Computed values

Task: estimate the HSE12 result for TaTiMn (space group Imma) (remark: doubtful: it relaxed to a cell whose proportions differ from the given one's by over 8%).
Answer: theoretical bandgap energy 0.00 eV

Q: What does HSE12 give for magnesium selenide (MgSe) (space group R3m)?
A: The theoretical bandgap energy is 3.96 eV.
Experiment gives MgSe (zincblende, F-43m) a band gap of 4.0 eV.

Task: estimate the LDA result for Ti2Pt2GeSi (space group R3m).
Answer: theoretical bandgap energy 0.84 eV

Q: What does HSE06 give for trigonal silver dicyanamide (AgC2N3) (+2% axial strain in the [1-100] direction)?
A: The theoretical bandgap energy is 4.55 eV.